rev-vdW-DF2 gives CH2CHCH adsorbed on Al/Cu-terminated η2-CuAl(001) (axes b < c < a) a Bader net charge Q_ads of -1.45 e, a work function change upon adsorption at one adsorbate per 1.23 nm² of -0.06 eV and a top harmonic vibrational frequency of the adsorbed species of 3033 cm^-1.